Calculated properties

Within r²SCAN+rVV10, ordered LaSb0.75As0.25 (Pm-3m) is found to have a bulk modulus B of 60 GPa.
HfZrPt2GeSi (P2_1/m) was studied in r²SCAN+D4, where its bulk modulus B equals 195 GPa.
Mn3FeIrPd3 (P4mm) was studied in r2SCAN meta-GGA, where its bulk modulus B equals 157 GPa.
Within r2SCAN meta-GGA, Sc3Co2Pd4Sn3 (I4/mmm) is found to have a bulk modulus B of 133 GPa.
Within r²SCAN+U+rVV10, Fe2O3·5H2O (C2) is found to have a bulk modulus B of 39 GPa.
Cr2GaN (P6_3/mmc) was studied in r2SCAN meta-GGA, where its bulk modulus B equals 152 GPa.
Within r2SCAN meta-GGA, Nb3Fe3H (Fd-3m) is found to have a bulk modulus B of 168 GPa.
Ca5Bi6NiO12Cl6 (Amm2) was studied in r²SCAN+rVV10, where its bulk modulus B equals 51 GPa.
Within r2SCAN meta-GGA, TiMnP (Pnma) is found to have a bulk modulus B of 165 GPa.
MgSnAsP (I2_12_12_1) was studied in r²SCAN+rVV10, where its bulk modulus B equals 59 GPa.
Within DFT (PBEsol), LiMnC (P4/nmm) is found to have a bulk modulus B of 129 GPa.
CuAl2PN4 (Pnma) was studied in r2SCAN meta-GGA, where its bulk modulus B equals 209 GPa.
TiVSi4 (Amm2) was studied in r2SCAN meta-GGA, where its bulk modulus B equals 145 GPa.
Within r2SCAN meta-GGA, LaBiO4 (P2_1/c) is found to have a bulk modulus B of 136 GPa.
Within r2SCAN meta-GGA, WRe4OsC4 (P-6m2) is found to have a bulk modulus B of 422 GPa.
Within r²SCAN+U, nickel(II) pyrophosphate (C2/c) is found to have a bulk modulus B of 79 GPa.